WC predicts that FeHO2 in Cmcm (remark: not the ground state) has a net magnetic moment μ of 0.99 μB per atom. MS2 gives CrO9W2 in P4/mmm (on the lattice of W2MoO9) a net magnetic moment μ of 0.00 μB per atom. DFT (PBE) predicts that CuMnSb in I-4m2 (-1% biaxial strain in the (001) plane) has a net magnetic moment μ of 0.00 μB per atom. r2SCAN meta-GGA gives B4Fe3Mn in Pm (+2% biaxial strain in the (001) plane) a net magnetic moment μ of 0.97 μB per atom. WC gives Co2AgAl in P-6m2 a net magnetic moment μ of 0.51 μB per atom. DFT (PBE) predicts that Cl3RbV in P6_3/mmc (+0.75% biaxial strain in the (0001) plane) has a net magnetic moment μ of 0.60 μB per atom. DFT (PBEsol) gives bcc Fe in Im-3m a net magnetic moment μ of 2.13 μB per atom. Experiment gives it a saturation moment per atom of 2.2 μB (bcc). DFT (PBEsol) gives CaAgCoAs2 in I-4m2 (-0.75% biaxial strain in the (110) plane) (remark: not the ground state) a net magnetic moment μ of 0.17 μB per atom. DFT (PBEsol) gives Fe6Ga2C in P4/mmm (-3.6% biaxial strain in the (100) plane, other dimensions held) a net magnetic moment μ of 1.01 μB per atom. PBE+U predicts that AgMn3O8Y in P3m1 has a net magnetic moment μ of 0.69 μB per atom. r2SCAN meta-GGA gives MoN2V in R-3m (on the lattice of ZrMoN2) (remark: doubtful) a net magnetic moment μ of 0.25 μB per atom. r2SCAN meta-GGA gives Tb2BiO2 in I4/mmm (+3% biaxial strain in the (100) plane) a net magnetic moment μ of 2.38 μB per atom. RPBE predicts that O3-type NaO2Ru (-4.5% uniaxial strain along [0001], other dimensions held) has a net magnetic moment μ of 0.25 μB per atom. DFT (PBE) gives CoFeK2Se4 in C2 (-2.4% biaxial strain in the (001) plane) a net magnetic moment μ of 0.13 μB per atom. r2SCAN meta-GGA gives FeO8V3Zn2 in C2/m a net magnetic moment μ of 0.21 μB per atom. r2SCAN meta-GGA predicts that Ba2F6MnO in Cc has a net magnetic moment μ of 0.30 μB per atom.